First-principles data

Compound & Symmetry & System & Theory & Remark & Result \\
\hline
Ag2 Mg1 S1 Se3 Si1 & Cm & Br substitutional on Se (Br_Se) (site 1 of 2), 1/12 substitution & DFT-r2SCAN & - & energy of substitution 0.68 eV \\
Al3 Fe4 Si1 & P4/mmm & (1 1 0) slab, 6.0 Å thin film & DFT-r2SCAN & doubtful: it includes the strain energy of another functional's geometry & specific surface energy 1.89 J/m2 \\
Bi4 Ti1 & P4/mcc & (1 0 0) slab, 13.9 Å thin film & vdW-DF & - & work function 4.31 eV \\
Na2YScSe4 & P2/m & neutral Y vacancy, 32-atom cell & DFT-HSE06 & - & calculated widest gap in the density of states around E_F 1.920 eV; calculated occupied-unoccupied gap 0.000 eV; total spin moment per cell 2.999 Bohr magnetons; largest atomic spin magnetic moment 0.378 Bohr magnetons \\
Ge1 Hf2 & I4/mcm & Cr substitutional on Ge (Cr_Ge), 1/8 substitution & DFT (LDA) & doubtful: it includes the strain energy of another functional's geometry & energy of substitution 3.60 eV \\
S2 Zr1 & P2₁/m & (1 0 0) slab, 9.6 Å thin film & DFT-PBEsol & - & conduction band minimum below the vacuum level 4.99 eV \\
As1 Np1 S1 & P4/nmm & (1 0 0) slab, 5.7 Å thin film & MS1 & - & conduction band minimum below the vacuum level 3.74 eV \\
Cd1 Pb2 Se1 Te2 & C2/m & - & TPSS & - & harmonic mean of the directional hole effective masses 0.256 m_e \\
HfZrGa2 & I41md & - & MACE-MPA-0 (machine-learned potential) & - & V/N 18.9 Å³/atom \\
Hf3 Si4 Ta4 Ti1 & Amm2 & - & PET-OMAD-S (machine-learned potential) & - & v_t (polycrystal) 2.026 km s⁻¹; Debye temperature from elastic constants 263.5 K \\
Pt2Se3Te & P3m1 & neutral Pt-on-Te antisite (site 2 of 2), 36-atom cell, from the pure elements & DFT (LDA) & doubtful: it includes the strain energy of another functional's geometry & defect formation energy 1.37 eV \\
CoCu2Al4 & C2/m & (001) surface, 8.0 Å film & HISS & - & calculated bandgap 0.00 eV \\
Cu1 Rh2 Sc4 Zn1 & R3̄m & neutral Zn vacancy (V_Zn), 32-atom simulation cell, with respect to the elemental phases & DFT-HSE06 & doubtful: it includes the strain energy of another functional's geometry & defect formation energy 0.88 eV \\
Ba1 Se3 Ta1 & P6₃/mmc & Sr substitutional on Ba (Sr_Ba), 1/6 substitution & AM05 & - & mean density of states in a window of roughly ±0.4 eV centred on E_F 0.428 states/eV per atom \\
Mo3 Ru1 & Pm3̄n & neutral antisite Mo on the Ru sublattice (Mo_Ru), 32-atom supercell & DFT-r2SCAN & - & average outward movement of the atoms coordinating the defect site 0.010 angstrom; largest atomic shift in the host crystal 0.011 angstrom \\
Mn1 Nb2 Pd9 & P4/mmm & neutral antisite Mn on the Pd sublattice (Mn_Pd) (site 3 of 4), 24-atom simulation cell, with respect to the elemental phases & SevenNet-l3i5 (machine-learned potential) & - & defect formation energy 0.57 eV \\